Simulation summary

| crystal | symmetry | theory | result |
|---|---|---|---|
| trigonal TaNiP$_{8}$ | #163 | r2SCAN | plasma energy 2.88 eV; rms electron group velocity at E$_{F}$ 3.50 ×10⁵ m/s; λ × ρ$_{0}$ 23.1 ×10⁻¹⁶ Ω m²; ω$_{p}$,min 2.83 eV; Drude plasma energy (maximum over directions) 2.98 eV; ρλ product along the best axis 20.0 ×10⁻¹⁶ Ω m² |
| tetragonal SrAg$_{2}$Zn$_{4}$ | #139 | r2SCAN | plasma energy 5.23 eV; rms electron group velocity at E$_{F}$ 8.10 ×10⁵ m/s; λ × ρ$_{0}$ 15.2 ×10⁻¹⁶ Ω m²; ω$_{p}$,min 5.20 eV; Drude plasma energy (maximum over directions) 5.29 eV; ρλ product along the best axis 15.1 ×10⁻¹⁶ Ω m² |
| Y4Ir3Ga | Pmm2 | r2SCAN | plasma energy 2.68 eV; rms electron group velocity at E$_{F}$ 3.17 ×10⁵ m/s; λ × ρ$_{0}$ 24.2 ×10⁻¹⁶ Ω m²; ω$_{p}$,min 1.56 eV; Drude plasma energy (maximum over directions) 3.17 eV; ρλ product along the best axis 17.1 ×10⁻¹⁶ Ω m² |
| ZrSi2-type hafnium digermanide | - | r2SCAN | plasma energy 3.82 eV; rms electron group velocity at E$_{F}$ 6.12 ×10⁵ m/s; λ × ρ$_{0}$ 22.8 ×10⁻¹⁶ Ω m²; ω$_{p}$,min 2.46 eV; Drude plasma energy (maximum over directions) 4.43 eV; ρλ product along the best axis 16.7 ×10⁻¹⁶ Ω m² |
| Hf3Zr3Sn2 | Pmmm | r2SCAN | plasma energy 3.50 eV; rms electron group velocity at E$_{F}$ 3.52 ×10⁵ m/s; λ × ρ$_{0}$ 15.3 ×10⁻¹⁶ Ω m²; ω$_{p}$,min 3.40 eV; Drude plasma energy (maximum over directions) 3.61 eV; ρλ product along the best axis 14.6 ×10⁻¹⁶ Ω m² |
| cubic La$_{3}$SbI$_{3}$ | #214 | r2SCAN+rVV10 | plasma energy 1.53 eV; rms electron group velocity at E$_{F}$ 2.25 ×10⁵ m/s; λ × ρ$_{0}$ 53.5 ×10⁻¹⁶ Ω m² |
| hexagonal SrMg$_{6}$Ga$_{4}$ | #187 | r2SCAN | plasma energy 3.92 eV; rms electron group velocity at E$_{F}$ 6.54 ×10⁵ m/s; λ × ρ$_{0}$ 21.9 ×10⁻¹⁶ Ω m²; ω$_{p}$,min 3.63 eV; Drude plasma energy (maximum over directions) 4.45 eV; ρλ product along the best axis 17.3 ×10⁻¹⁶ Ω m² |
| monoclinic Pd$_{2}$InGe | #11 | r2SCAN | plasma energy 6.09 eV; rms electron group velocity at E$_{F}$ 8.06 ×10⁵ m/s; λ × ρ$_{0}$ 11.7 ×10⁻¹⁶ Ω m²; ω$_{p}$,min 4.91 eV; Drude plasma energy (maximum over directions) 7.42 eV; ρλ product along the best axis 8.08 ×10⁻¹⁶ Ω m² |
| TiMnB4 | P6/mmm | r2SCAN | plasma energy 2.89 eV; rms electron group velocity at E$_{F}$ 4.43 ×10⁵ m/s; λ × ρ$_{0}$ 28.3 ×10⁻¹⁶ Ω m²; ω$_{p}$,min 2.27 eV; Drude plasma energy (maximum over directions) 3.15 eV; ρλ product along the best axis 23.8 ×10⁻¹⁶ Ω m² |
| tetragonal PrNi$_{2}$Si$_{2}$ | #139 | r2SCAN | plasma energy 4.83 eV; rms electron group velocity at E$_{F}$ 4.83 ×10⁵ m/s; λ × ρ$_{0}$ 11.2 ×10⁻¹⁶ Ω m²; ω$_{p}$,min 4.45 eV; Drude plasma energy (maximum over directions) 5.51 eV; ρλ product along the best axis 9.79 ×10⁻¹⁶ Ω m² |
| MnRh12Pt3 | P4/mmm | r2SCAN | plasma energy 5.68 eV; rms electron group velocity at E$_{F}$ 3.63 ×10⁵ m/s; λ × ρ$_{0}$ 6.17 ×10⁻¹⁶ Ω m²; ω$_{p}$,min 4.70 eV; Drude plasma energy (maximum over directions) 6.11 eV; ρλ product along the best axis 5.40 ×10⁻¹⁶ Ω m² |
| Y4SnTe3 | I4/mmm | r2SCAN+rVV10 | plasma energy 4.10 eV; rms electron group velocity at E$_{F}$ 7.04 ×10⁵ m/s; λ × ρ$_{0}$ 21.1 ×10⁻¹⁶ Ω m²; ω$_{p}$,min 3.75 eV; Drude plasma energy (maximum over directions) 4.27 eV; ρλ product along the best axis 20.0 ×10⁻¹⁶ Ω m² |
| orthorhombic Sc$_{7}$GeS$_{5}$ | #63 | r2SCAN | plasma energy 2.40 eV; rms electron group velocity at E$_{F}$ 2.64 ×10⁵ m/s; λ × ρ$_{0}$ 24.6 ×10⁻¹⁶ Ω m²; ω$_{p}$,min 1.91 eV; Drude plasma energy (maximum over directions) 2.66 eV; ρλ product along the best axis 20.5 ×10⁻¹⁶ Ω m² |
| orthorhombic ZrPdAu$_{2}$ | #59 | r2SCAN | plasma energy 4.10 eV; rms electron group velocity at E$_{F}$ 5.12 ×10⁵ m/s; λ × ρ$_{0}$ 16.7 ×10⁻¹⁶ Ω m²; ω$_{p}$,min 3.23 eV; Drude plasma energy (maximum over directions) 5.17 eV; ρλ product along the best axis 11.0 ×10⁻¹⁶ Ω m² |
| trigonal V$_{2}$W | #164 | r2SCAN | plasma energy 6.08 eV; rms electron group velocity at E$_{F}$ 4.23 ×10⁵ m/s; λ × ρ$_{0}$ 6.28 ×10⁻¹⁶ Ω m²; ω$_{p}$,min 6.03 eV; Drude plasma energy (maximum over directions) 6.10 eV; ρλ product along the best axis 6.19 ×10⁻¹⁶ Ω m² |
| orthorhombic Sc$_{4}$MgSb$_{5}$ | #71 | r2SCAN+rVV10 | plasma energy 2.57 eV; rms electron group velocity at E$_{F}$ 4.82 ×10⁵ m/s; λ × ρ$_{0}$ 40.1 ×10⁻¹⁶ Ω m²; ω$_{p}$,min 1.94 eV; Drude plasma energy (maximum over directions) 3.12 eV; ρλ product along the best axis 27.3 ×10⁻¹⁶ Ω m² |
| orthorhombic La$_{3}$Ir$_{2}$Ga$_{3}$ | #63 | r2SCAN | plasma energy 3.23 eV; rms electron group velocity at E$_{F}$ 3.61 ×10⁵ m/s; λ × ρ$_{0}$ 17.9 ×10⁻¹⁶ Ω m²; ω$_{p}$,min 2.83 eV; Drude plasma energy (maximum over directions) 3.90 eV; ρλ product along the best axis 12.6 ×10⁻¹⁶ Ω m² |
| orthorhombic Pd$_{3}$AgZn$_{4}$ | #47 | r2SCAN | plasma energy 7.11 eV; rms electron group velocity at E$_{F}$ 9.85 ×10⁵ m/s; λ × ρ$_{0}$ 10.3 ×10⁻¹⁶ Ω m²; ω$_{p}$,min 6.05 eV; Drude plasma energy (maximum over directions) 7.75 eV; ρλ product along the best axis 8.87 ×10⁻¹⁶ Ω m² |
| tetragonal Ba$_{2}$Au$_{4}$InAl$_{3}$ | #115 | r2SCAN | plasma energy 4.40 eV; rms electron group velocity at E$_{F}$ 5.60 ×10⁵ m/s; λ × ρ$_{0}$ 15.8 ×10⁻¹⁶ Ω m²; ω$_{p}$,min 3.45 eV; Drude plasma energy (maximum over directions) 4.81 eV; ρλ product along the best axis 12.7 ×10⁻¹⁶ Ω m² |
| Au9Sn | C2/m | r2SCAN | plasma energy 6.69 eV; rms electron group velocity at E$_{F}$ 10.3 ×10⁵ m/s; λ × ρ$_{0}$ 11.8 ×10⁻¹⁶ Ω m²; ω$_{p}$,min 6.21 eV; Drude plasma energy (maximum over directions) 7.09 eV; ρλ product along the best axis 10.6 ×10⁻¹⁶ Ω m² |
| monoclinic Ag$_{4}$Cl$_{6}$F | #5 | r2SCAN+rVV10 | plasma energy 1.95 eV; rms electron group velocity at E$_{F}$ 2.57 ×10⁵ m/s; λ × ρ$_{0}$ 35.9 ×10⁻¹⁶ Ω m²; ω$_{p}$,min 1.19 eV; Drude plasma energy (maximum over directions) 2.87 eV; ρλ product along the best axis 18.3 ×10⁻¹⁶ Ω m² |
| cubic Ca$_{6}$BiO$_{8}$ | #225 | r2SCAN | plasma energy 1.42 eV; rms electron group velocity at E$_{F}$ 2.33 ×10⁵ m/s; λ × ρ$_{0}$ 60.5 ×10⁻¹⁶ Ω m²; charge-current spin polarization P$_{j}$ -19 % |
| monoclinic Sc$_{2}$HfZn$_{8}$ | #12 | r2SCAN | plasma energy 3.75 eV; rms electron group velocity at E$_{F}$ 4.49 ×10⁵ m/s; λ × ρ$_{0}$ 16.9 ×10⁻¹⁶ Ω m²; ω$_{p}$,min 3.01 eV; Drude plasma energy (maximum over directions) 4.32 eV; ρλ product along the best axis 13.4 ×10⁻¹⁶ Ω m² |
| trigonal Pa$_{2}$CH$_{2}$ | #164 | r2SCAN | plasma energy 2.66 eV; rms electron group velocity at E$_{F}$ 2.76 ×10⁵ m/s; λ × ρ$_{0}$ 20.9 ×10⁻¹⁶ Ω m²; ω$_{p}$,min 2.58 eV; Drude plasma energy (maximum over directions) 2.71 eV; ρλ product along the best axis 20.7 ×10⁻¹⁶ Ω m² |